Within r²SCAN, a Si vacancy defect near the (001) Si/HfSiO4 interface (0.4 Å into the Si from interface 1, the upper (001) face of Si against HfSiO4, at a site bonded to 2 O + 2 Si) (remark: one site in one model; includes a wider rearrangement of the stack; not converged with the cell's size; the same calculation in HSE06 missed its lab check) is found to have an effective U for charge state -1 of -0.51 eV. Within LAK on r²SCAN geometries, an O atom (bonded to 2 Ga and 1 Zn; 3.80 Å from the defect) at interstitial H (charge +1; as a hydroxyl; nearest metals In at 2.6 Å, In at 2.6 Å, Ga at 2.6 Å, Ga at 2.7 Å and In at 3.0 Å) in amorphous In-Ga-Zn oxide (In:Ga:Zn = 3:2:1) (remark: such values missed their lab check; a learned potential made the glass) is found to have a ¹⁷O quadrupole coupling C_Q (eQV_zz/h) of 4.51 MHz.